DFT results

Task: estimate the WC result for KPbP (Imma) (remark: doubtful).
Answer: density of states N(E) averaged over approximately EF ± 0.4 eV 0.270 states/eV per atom

Task: estimate the PBEsol+D3(BJ) result for a slab cut parallel to the (0001) plane of Li3Bi (about 8 Å thick, with K for the outermost Li).
Answer: work function Φ 1.84 eV

Task: estimate the HSE06@PBE result for the (11-20) surface plane of GaAlP2 (P3m1) (7.7 Å film).
Answer: EA 3.58 eV

Task: estimate the r²SCAN+rVV10 result for the (010) surface plane of GeSi2C2Sn (Cm) (6.9 Å film) (remark: doubtful: it includes the strain energy of another functional's geometry).
Answer: surface energy σ 1.52 J m⁻²

Q: What does PBE+D4 give for the (11-20) surface plane of GaAlN2 (P3m1) (7.9 Å film) (remark: doubtful: it includes the strain energy of another functional's geometry)?
A: The surface energy σ is 2.43 J m⁻².

Q: What does r²SCAN+rVV10 give for the (10-10) surface plane of MoRuP (P-62m) (15.7 Å film)?
A: The work function Φ is 4.13 eV.

Task: estimate the GGA-PBE result for the Pt_Ni defect (8-fold site) in Ti3Ni4 (R-3) (6.25% Pt).
Answer: density of states N(E) averaged over approximately EF ± 0.4 eV 0.923 states/eV per atom

Q: What does GGA-PBE give for the (10-10) surface of Ti2CO (R-3m) (4.3 Å film)?
A: The density of states N(E) averaged over approximately EF ± 0.2 eV is 0.680 states/eV per atom.

Task: estimate the rev-vdW-DF2 result for IrCuAl2 (Cmme) (remark: doubtful: it includes the strain energy of another functional's geometry).
Answer: E_f -0.63 eV atom⁻¹

Task: estimate the LDA result for the (110) surface of Ta (Im-3m) (4.7 Å film).
Answer: work function Φ 4.81 eV
In experiments on the (110) surface of Ta (Im-3m), the work function is 4.8 eV (single crystal, (110) face, linear temperature fit extrapolated to 0 K, thermionic emission).

Q: What does GGA-PBE give for Pt substituting for Pd in Cs2PdI6 (Fm-3m) (1 in 4) (remark: doubtful: it includes the strain energy of another functional's geometry)?
A: The substitution energy is -0.32 eV.

Q: What does MACE-MPA-0 (machine-learned potential) give for Mg3ZnSi4O12 (C2)?
A: The E_f is -2.83 eV atom⁻¹.

Q: What does GGA-PBEsol give for the Ge_Al defect in GaAlNP (R3m) (1 in 7)?
A: The substitution energy is 1.20 eV.

Task: estimate the GGA-PBEsol result for a slab cut parallel to the (100) plane of VO2 (about 9 Å thick, with Se for the outermost O).
Answer: total magnetic moment per atom 0.33 μB/atom

Q: What does GGA-PBEsol give for the Ge_In defect (next to 4 P) in In2Ga2P3As (R3m) (1 in 8)?
A: The computed HOMO-LUMO energy gap ΔEHL is 0.000 eV.

Q: What does GGA-PBEsol give for a slab cut parallel to the (100) plane of Pt2GeSi (about 7 Å thick (on the ordered crystal's own axes), with Zr for the outermost Ge)?
A: The density of states N(E) averaged over approximately EF ± 0.2 eV is 0.360 states/eV per atom.

Task: estimate the GGA-PBEsol result for the (11-20) surface plane of InAlAsP (P3m1) (4.1 Å film) (remark: doubtful: it includes the strain energy of another functional's geometry).
Answer: surface energy σ 0.63 J m⁻²

Q: What does GGA-PBE give for the (11-20) surface plane of FeNi (R-3m) (5.0 Å film)?
A: The work function Φ is 4.28 eV.

Task: estimate the HSE result for WMo2Si6 (C222).
Answer: computed min. direct gap 1.067 eV

Q: What does GGA-PBE give for Ag2P2TeS5 (Cm) (remark: doubtful: the cell and its end members may not have kept one structure)?
A: The AgPS3–AgPTe3 mixing energy (C2/m endmembers as reference) is 12.57 meV per atom.

Task: estimate the GGA-PBEsol result for CdHgSTe (Cm).
Answer: volume 29.5 Å³/atom

Task: estimate the GGA-PBE result for InAlO3 (R3c).
Answer: unit-cell edge length a 5.197 Å and c 13.52 Å

Task: estimate the SevenNet-l3i5 (machine-learned potential) result for Fe2CoPd (P4/mmm) (remark: doubtful: it relaxed to a cell whose proportions differ from the given one's by over 8%).
Answer: E_f -0.11 eV atom⁻¹

Q: What does LDA give for Ga substituting for Zn in ZnSiSb2 (R3m) (1 in 7)?
A: The density of states N(E) averaged over approximately EF ± 0.4 eV is 0.239 states/eV per atom.

Q: What does GGA-PBE give for the (110) surface plane of NbC (F-43m) (3.4 Å film)?
A: The surface energy σ is 2.05 J m⁻².
As measured, NbC (Fm-3m) has a mean surface energy of 2.35 J/m².

Q: What does GGA-PBE give for the (010) surface plane of Nb2AsP (Imm2) (6.9 Å film)?
A: The mean nearest-neighbour (NN) spacing is 2.515 Å, the slab thickness between the outermost nuclei is 5.612 Å and the minimum atomic pair distance r_min is 2.470 Å.

Q: What does MACE-MPA-0 (machine-learned potential) give for MgCdSn2O6 (R3)?
A: The compression modulus is 134 GPa.

Q: What does rVV10 give for a sheet of SnCuO2 (P4mm) (1 layer)?
A: The computed band-gap energy is 0.00 eV.

Task: estimate the r²SCAN result for the (11-20) surface plane of wurtzite AlSb (8.7 Å film).
Answer: surface energy σ 0.58 J m⁻²

Q: What does GGA-PBE give for the (110) surface plane of GeSiO4 (C222_1) (10.2 Å film)?
A: The ionization potential is 8.34 eV.

Task: estimate the GGA-PBEsol result for Mg3ZnSe4 (Pm-3m).
Answer: compression modulus 69 GPa

Task: estimate the PBE+D3(BJ) result for BiSbSTe2 (R3m).
Answer: directional harmonic mean hole mass ⟨1/mh*⟩⁻¹ 0.124 m₀